Simulation summary

Task: estimate the PBEsol on r2SCAN+rVV10 geometries result for a free-standing (101) film of 6 cation layers cut from anatase (I41/amd) TiO2 (2×1 cell, bare, doped with 2 In for Ti and 1 O vacancy per 39 Å² cell, dopants in the outermost cation layer) (remark: the same calculation in r2SCAN+rVV10 missed its lab check).
Answer: E_seg of In from mid-film, negative = favorable -0.218 eV per In